Sc2NiPtSe7 [Imma] / mBEEF (remark: doubtful: it includes the strain energy of another functional's geometry) / energy of mixing from Sc2Ni2Se7 and Sc2Pt2Se7 in the Fd-3m structure 4.653 meV/atom